{"formula": "transition state of the gas-phase protolysis MoO2(acac)2 + (CH3)3CNH2 → MoO2((CH3)3CNH)(acac) + Hacac", "case": "singlet path; Hacac: acetylacetone (enol), acac: acetylacetonate", "xc": "ωB97X-D3(BJ)", "magnitude of the imaginary frequency [cm-1]": 76, "total Hirshfeld charge on the first reactant's atoms [e]": -0.02}
{"formula": "first-order saddle point along the gas-phase silylation pathway from VOCl₃ + Si₂Cl₆ to VO(SiCl₃)Cl₂ + SiCl₄", "case": "singlet pathway", "xc": "ωB97X-D3(BJ)", "magnitude of the imaginary frequency [cm-1]": 108, "V-Si distance (additional bond between the two reactants) [Å]": 2.76, "V-Si Mayer bond order (additional bond between the two reactants)": 0.33, "V-Cl distance (additional bond between the two reactants) [Å]": 2.83, "V-Cl Mayer bond order (additional bond between the two reactants)": 0.18, "total Hirshfeld charge on the first reactant's atoms [e]": -0.13}
{"formula": "transition state of the gas-phase addition W((CH3)3CN)2(N(CH3)2)2 + SiH2Cl2 → W(SiH2ClNC(CH3)3)((CH3)3CN)(N(CH3)2)2Cl", "case": "singlet pathway", "xc": "ωB97X-D3(BJ)", "magnitude of the imaginary frequency [cm-1]": 69, "total Hirshfeld charge on the first reactant's atoms [e]": 0.46}
{"formula": "the transition state of the gas-phase protolysis Cu(P(CH3)3)Cp + HCl → Cu(P(CH3)3)Cl + CpH", "case": "singlet path", "xc": "ωB97X-D3(BJ)", "magnitude of the imaginary frequency [cm-1]": 32, "total Hirshfeld charge on the first reactant's atoms [e]": 0.06}